With BEEF-vdW, we obtain for Br substituting for Se (next to 1 In and 2 Sb) in InBa2SbSe5 (space group #4) (1-in-20 replacement) (remark: doubtful: it includes the strain energy of another functional's geometry) an energy of substitution of -0.28 eV.

With PET-OMAD-S (machine-learned potential), we obtain for Ag substituting for Ir in Ir2SrGe2 (space group #139) (1-in-10 replacement) an energy of substitution of 1.33 eV.

Calculations on S substituting for Te (site 6 of 7) in VMo3SeTe7 (space group #156) (1-in-21 replacement) with r2SCAN meta-GGA (remark: doubtful: it includes the strain energy of another functional's geometry) yield an energy of substitution of -1.05 eV.

Calculations on Hf substituting for Sc in NbSc2Si2 (space group #127) (1-in-12 replacement) with PET-OMat-S (machine-learned potential) yield an energy of substitution of -0.39 eV.

With r2SCAN meta-GGA, we obtain for In substituting for Al in cubic double perovskite TaAlSr2O6 (1-in-4 replacement) (remark: doubtful: two programs disagree under PBEsol) an energy of substitution of 5.07 eV.

Calculations on Au substituting for Ag (site 1 of 2) in Ag3Pt (space group #139) (1-in-24 replacement) with r2SCAN+D3(BJ)-ATM yield an energy of substitution of -0.11 eV.

With r2SCAN meta-GGA, we obtain for Se substituting for As (next to 1 Al and 3 In) in Al3In2As2Sb3 (space group #8) (1-in-6 replacement) an energy of substitution of 0.29 eV.

With MACE-MPA-0 (machine-learned potential), we obtain for Cl substituting for S (site 8 of 10) in Ti2ZrHf2S10 (space group #156) (1-in-30 replacement) (remark: doubtful: it includes the strain energy of another functional's geometry) an energy of substitution of -0.50 eV.

With DFT-LDA, we obtain for Zn substituting for Al (site 2 of 2) in Al3Nb2Hf4C3 (space group #15) (1-in-6 replacement) (remark: doubtful: it includes the strain energy of another functional's geometry) an energy of substitution of 0.62 eV.

Calculations on Ag substituting for Zn in ZnRhY6 (space group #12) (1-in-4 replacement) with PET-MAD-S 1.6 (machine-learned potential) yield an energy of substitution of 0.15 eV.

Calculations on Pd substituting for Ni in Ni2Ir3La (space group #191) (1-in-12 replacement) with DFT (PBEsol) yield an energy of substitution of 0.26 eV.

Calculations on Se substituting for S in 2H-WS2 (space group #194) (1-in-16 replacement) with r2SCAN+rVV10 yield an energy of substitution of 0.59 eV.

With DFT (PBEsol), we obtain for Ga substituting for Zn in Ta2MoZn (space group P4/mmm) (1 in 8) an energy of substitution of -0.54 eV.

With rev-vdW-DF2, we obtain for Pb substituting for Zr in NbZr3Hf3N8 (space group #166) (1-in-6 replacement) (remark: doubtful: it includes the strain energy of another functional's geometry) an energy of substitution of 6.98 eV.

With HSE06 hybrid DFT, we obtain for Rh substituting for Co (site 1 of 2) in Al4CuNiCo2 (space group #25) (1-in-8 replacement) an energy of substitution of -1.85 eV.

Calculations on P substituting for Se (site 1 of 2) in 4Hb-TaSe2 (space group P63/mmc) (1 in 24) with r2SCAN meta-GGA (remark: doubtful: it includes the strain energy of another functional's geometry) yield an energy of substitution of 0.81 eV.

With DFT (PBEsol), we obtain for Ti substituting for V (9-fold site) in MgV4O10 (space group Amm2) (1 in 12) an energy of substitution of -1.93 eV.

With DFT (PBEsol), we obtain for Re substituting for Mo in Pt3Mo (space group #123) (1-in-9 replacement) (remark: doubtful) an energy of substitution of 0.44 eV.

With BEEF-vdW, we obtain for Hg substituting for Al (site 4 of 6) in Al6AgNiRu2 (space group #5) (1-in-18 replacement) (remark: doubtful: it includes the strain energy of another functional's geometry) an energy of substitution of 2.23 eV.

With DFT (PBEsol), we obtain for Ir substituting for Ru in Ru2AlSi (space group P4/mmm) (1 in 16) an energy of substitution of -0.44 eV.

Calculations on Pb substituting for Sn (site 3 of 3) in Sn3Ge2Si7 (space group #156) (1-in-9 replacement) with DFT (PBEsol) yield an energy of substitution of 0.77 eV.

Calculations on Be substituting for Ir (site 1 of 2) in Ir3Fe (space group #123) (1-in-24 replacement) with r2SCAN meta-GGA yield an energy of substitution of -0.08 eV.

Calculations on Cd substituting for Ga (site 1 of 3) in Ga3In3As2Sb4 (space group #25) (1-in-6 replacement) with optB88-vdW (remark: doubtful: it includes the strain energy of another functional's geometry) yield an energy of substitution of 0.55 eV.

Calculations on Y substituting for La in ZnPdLa (space group #157) (1-in-9 replacement) with r2SCAN meta-GGA yield an energy of substitution of -0.10 eV.

Calculations on Bi substituting for Si in SrSiO3 (space group #221) (1-in-8 replacement) with MACE-MPA-0 (machine-learned potential) yield an energy of substitution of 4.69 eV.

Calculations on In substituting for Tl in TlTe (space group #15) (1-in-16 replacement) with PET-OMat-S (machine-learned potential) yield an energy of substitution of 0.17 eV.

With r2SCAN+SOC, we obtain for Cd substituting for Ta in CoTa2 (space group #140) (1-in-16 replacement) (remark: doubtful: it includes the strain energy of another functional's geometry) an energy of substitution of 1.63 eV.

With HSE06 hybrid DFT, we obtain for Pb substituting for Mg in Cu2MgBa (space group #166) (1-in-8 replacement) an energy of substitution of -0.39 eV.

Calculations on Pb substituting for Ga (next to 3 Pd, 2 Pt and 6 Ti) in Ga2PdPtTi2 (space group #187) (1-in-12 replacement) with MACE-MPA-0 (machine-learned potential) yield an energy of substitution of 1.73 eV.

With r2SCAN+D3(BJ), we obtain for P substituting for S (site 1 of 8) in MoW2TaS8 (space group #8) (1-in-32 replacement) an energy of substitution of 1.93 eV.

With optPBE-vdW, we obtain for Ga substituting for Si (site 2 of 2) in BaSi2 (space group #12) (1-in-16 replacement) (remark: doubtful: it includes the strain energy of another functional's geometry) an energy of substitution of -0.41 eV.

Calculations on As substituting for P in CaCu2P2 (space group I4/mmm) (1 in 18) with HSE06 hybrid DFT yield an energy of substitution of 0.24 eV.